Task: estimate the r2SCAN+rVV10 result for Y6SbP2Te3 (#12).
Answer: Y 4d projected DOS at the Fermi level (states/eV per Y atom) 0.49, Sb 5s projected DOS at the Fermi level (states/eV per Sb atom) 0.004, Sb 5p projected DOS at the Fermi level (states/eV per Sb atom) 0.080, P 3p projected DOS at the Fermi level (states/eV per P atom) 0.039, Te 5s projected DOS at the Fermi level (states/eV per Te atom) 0.003 and Te 5p projected DOS at the Fermi level (states/eV per Te atom) 0.063

Q: What does r²SCAN give for TaMn2Fe5 (#139)?
A: The Ta 5d projected DOS at the Fermi level (states/eV per Ta atom) is 0.23, the Mn 3d projected DOS at the Fermi level (states/eV per Mn atom) is 0.66 and the Fe 3d projected DOS at the Fermi level (states/eV per Fe atom) is 0.54.

Task: estimate the r²SCAN result for NbPd2Pt (#59).
Answer: Nb 4d projected DOS at the Fermi level (states/eV per Nb atom) 0.90, Pd 4d projected DOS at the Fermi level (states/eV per Pd atom) 0.25 and Pt 5d projected DOS at the Fermi level (states/eV per Pt atom) 0.32

Task: estimate the r²SCAN result for Ti2Co2In (#71).
Answer: Ti 3d projected DOS at the Fermi level (states/eV per Ti atom) 0.96, Co 3d projected DOS at the Fermi level (states/eV per Co atom) 0.42, In 5s projected DOS at the Fermi level (states/eV per In atom) 0.011 and In 5p projected DOS at the Fermi level (states/eV per In atom) 0.20

Task: estimate the r²SCAN result for BaRu3O9 (#11).
Answer: Ba 5d projected DOS at the Fermi level (states/eV per Ba atom) 0.032, Ru 4d projected DOS at the Fermi level (states/eV per Ru atom) 0.59 and O 2p projected DOS at the Fermi level (states/eV per O atom) 0.30

Q: What does r²SCAN give for LaFe2GeP (#107)?
A: The La 5d projected DOS at the Fermi level (states/eV per La atom) is 0.23, the La 4f projected DOS at the Fermi level (states/eV per La atom) is 0.054, the Fe 3d projected DOS at the Fermi level (states/eV per Fe atom) is 0.46, the Ge 4s projected DOS at the Fermi level (states/eV per Ge atom) is 0.016, the Ge 4p projected DOS at the Fermi level (states/eV per Ge atom) is 0.12 and the P 3p projected DOS at the Fermi level (states/eV per P atom) is 0.079.

Q: What does r²SCAN give for MgMoB4 (#71)?
A: The Mo 4d projected DOS at the Fermi level (states/eV per Mo atom) is 0.85 and the B 2p projected DOS at the Fermi level (states/eV per B atom) is 0.10.

Q: What does r²SCAN give for Ca3Zn6Ga5 (Pmmn)?
A: The Ca 3d projected DOS at the Fermi level (states/eV per Ca atom) is 0.34, the Zn 3d projected DOS at the Fermi level (states/eV per Zn atom) is 0.010, the Ga 4s projected DOS at the Fermi level (states/eV per Ga atom) is 0.035 and the Ga 4p projected DOS at the Fermi level (states/eV per Ga atom) is 0.38.

Q: What does r²SCAN give for VMnPd3 (C2/c)?
A: The V 3d projected DOS at the Fermi level (states/eV per V atom) is 1.31, the Mn 3d projected DOS at the Fermi level (states/eV per Mn atom) is 0.24 and the Pd 4d projected DOS at the Fermi level (states/eV per Pd atom) is 0.25.

Q: What does r²SCAN give for Zr5Si3Sb (P63/mcm)?
A: The Zr 4d projected DOS at the Fermi level (states/eV per Zr atom) is 0.49, the Si 3p projected DOS at the Fermi level (states/eV per Si atom) is 0.089, the Sb 5s projected DOS at the Fermi level (states/eV per Sb atom) is 0.010 and the Sb 5p projected DOS at the Fermi level (states/eV per Sb atom) is 0.15.

Q: What does r²SCAN give for La3Rh7Sb4 (#12)?
A: The La 5d projected DOS at the Fermi level (states/eV per La atom) is 0.38, the La 4f projected DOS at the Fermi level (states/eV per La atom) is 0.065, the Rh 4d projected DOS at the Fermi level (states/eV per Rh atom) is 0.54, the Sb 5s projected DOS at the Fermi level (states/eV per Sb atom) is 0.024 and the Sb 5p projected DOS at the Fermi level (states/eV per Sb atom) is 0.37.

Task: estimate the r²SCAN result for Y12Ru3In2 (#139).
Answer: Y 4d projected DOS at the Fermi level (states/eV per Y atom) 0.77, Ru 4d projected DOS at the Fermi level (states/eV per Ru atom) 0.23, In 5s projected DOS at the Fermi level (states/eV per In atom) 0.016 and In 5p projected DOS at the Fermi level (states/eV per In atom) 0.63

Q: What does r²SCAN give for ZrTi5Nb2 (#42)?
A: The Zr 4d projected DOS at the Fermi level (states/eV per Zr atom) is 0.69, the Ti 3d projected DOS at the Fermi level (states/eV per Ti atom) is 0.86 and the Nb 4d projected DOS at the Fermi level (states/eV per Nb atom) is 0.75.

Task: estimate the r²SCAN result for CaSn5 (P6/mmm).
Answer: Ca 3d projected DOS at the Fermi level (states/eV per Ca atom) 0.27, Sn 5s projected DOS at the Fermi level (states/eV per Sn atom) 0.075 and Sn 5p projected DOS at the Fermi level (states/eV per Sn atom) 0.37

Q: What does r²SCAN give for ZrNi8Zn3 (P3m1)?
A: The Zr 4d projected DOS at the Fermi level (states/eV per Zr atom) is 0.62, the Ni 3d projected DOS at the Fermi level (states/eV per Ni atom) is 1.03 and the Zn 3d projected DOS at the Fermi level (states/eV per Zn atom) is 0.010.

Task: estimate the r²SCAN result for Mg9GaSn2 (#123).
Answer: Ga 4s projected DOS at the Fermi level (states/eV per Ga atom) 0.037, Ga 4p projected DOS at the Fermi level (states/eV per Ga atom) 0.63, Sn 5s projected DOS at the Fermi level (states/eV per Sn atom) 0.024 and Sn 5p projected DOS at the Fermi level (states/eV per Sn atom) 0.39

Task: estimate the r²SCAN result for Sc3Pd2Zn (#123).
Answer: Sc 3d projected DOS at the Fermi level (states/eV per Sc atom) 0.70, Pd 4d projected DOS at the Fermi level (states/eV per Pd atom) 0.17 and Zn 3d projected DOS at the Fermi level (states/eV per Zn atom) 0.014

Task: estimate the r²SCAN result for SrFe5P3 (#63).
Answer: Sr 4d projected DOS at the Fermi level (states/eV per Sr atom) 0.20, Fe 3d projected DOS at the Fermi level (states/eV per Fe atom) 0.63 and P 3p projected DOS at the Fermi level (states/eV per P atom) 0.27

Task: estimate the r²SCAN result for YRuP (Pnma).
Answer: Y 4d projected DOS at the Fermi level (states/eV per Y atom) 0.35, Ru 4d projected DOS at the Fermi level (states/eV per Ru atom) 0.54 and P 3p projected DOS at the Fermi level (states/eV per P atom) 0.15

Q: What does r²SCAN give for PdZr2S4 (Fd-3m)?
A: The Pd 4d projected DOS at the Fermi level (states/eV per Pd atom) is 0.28, the Zr 4d projected DOS at the Fermi level (states/eV per Zr atom) is 0.18 and the S 3p projected DOS at the Fermi level (states/eV per S atom) is 0.058.

Task: estimate the r²SCAN result for Co5In6 (Immm).
Answer: Co 3d projected DOS at the Fermi level (states/eV per Co atom) 0.65, In 5s projected DOS at the Fermi level (states/eV per In atom) 0.019 and In 5p projected DOS at the Fermi level (states/eV per In atom) 0.14

Q: What does r²SCAN give for Fe3Ru (#123)?
A: The Fe 3d projected DOS at the Fermi level (states/eV per Fe atom) is 0.42 and the Ru 4d projected DOS at the Fermi level (states/eV per Ru atom) is 1.24.

Q: What does r²SCAN give for VPt5Ge (#123)?
A: The V 3d projected DOS at the Fermi level (states/eV per V atom) is 0.66, the Pt 5d projected DOS at the Fermi level (states/eV per Pt atom) is 0.20, the Ge 4s projected DOS at the Fermi level (states/eV per Ge atom) is 0.013 and the Ge 4p projected DOS at the Fermi level (states/eV per Ge atom) is 0.084.

Q: What does r²SCAN give for ScRhCuSn (#216)?
A: The Sc 3d projected DOS at the Fermi level (states/eV per Sc atom) is 0.65, the Rh 4d projected DOS at the Fermi level (states/eV per Rh atom) is 0.47, the Cu 3d projected DOS at the Fermi level (states/eV per Cu atom) is 0.15, the Sn 5s projected DOS at the Fermi level (states/eV per Sn atom) is 0.033 and the Sn 5p projected DOS at the Fermi level (states/eV per Sn atom) is 0.43.

Task: estimate the r²SCAN result for Cu2Zn8Al (#12).
Answer: Cu 3d projected DOS at the Fermi level (states/eV per Cu atom) 0.074, Zn 3d projected DOS at the Fermi level (states/eV per Zn atom) 0.009 and Al 3p projected DOS at the Fermi level (states/eV per Al atom) 0.31

Q: What does r²SCAN give for YRu4Sn6 (#121)?
A: The Y 4d projected DOS at the Fermi level (states/eV per Y atom) is 0.58, the Ru 4d projected DOS at the Fermi level (states/eV per Ru atom) is 0.92, the Sn 5s projected DOS at the Fermi level (states/eV per Sn atom) is 0.031 and the Sn 5p projected DOS at the Fermi level (states/eV per Sn atom) is 0.36.

Q: What does r²SCAN give for FeCo2 (P4/mmm)?
A: The Fe 3d projected DOS at the Fermi level (states/eV per Fe atom) is 0.37 and the Co 3d projected DOS at the Fermi level (states/eV per Co atom) is 0.74.

Q: What does r²SCAN give for Sc6InGa (#123)?
A: The Sc 3d projected DOS at the Fermi level (states/eV per Sc atom) is 0.70, the In 5s projected DOS at the Fermi level (states/eV per In atom) is 0.004, the In 5p projected DOS at the Fermi level (states/eV per In atom) is 0.15, the Ga 4s projected DOS at the Fermi level (states/eV per Ga atom) is 0.003 and the Ga 4p projected DOS at the Fermi level (states/eV per Ga atom) is 0.16.

Task: estimate the r2SCAN+rVV10 result for La2CoGaSb (#123).
Answer: Sb 5p projected DOS at the Fermi level (states/eV per Sb atom) 0.14

Task: estimate the r²SCAN result for CoTeSe (#198).
Answer: Co 3d projected DOS at the Fermi level (states/eV per Co atom) 0.32, Te 5s projected DOS at the Fermi level (states/eV per Te atom) 0.010, Te 5p projected DOS at the Fermi level (states/eV per Te atom) 0.37 and Se 4p projected DOS at the Fermi level (states/eV per Se atom) 0.18

Q: What does r²SCAN give for Sr9Tl4H (I4/m)?
A: The Sr 4d projected DOS at the Fermi level (states/eV per Sr atom) is 0.70, the Tl 6s projected DOS at the Fermi level (states/eV per Tl atom) is 0.015, the Tl 6p projected DOS at the Fermi level (states/eV per Tl atom) is 1.61 and the H 1s projected DOS at the Fermi level (states/eV per H atom) is 0.007.

Task: estimate the r²SCAN result for CaScPd (P4/nmm).
Answer: Ca 3d projected DOS at the Fermi level (states/eV per Ca atom) 0.57, Sc 3d projected DOS at the Fermi level (states/eV per Sc atom) 1.30 and Pd 4d projected DOS at the Fermi level (states/eV per Pd atom) 0.14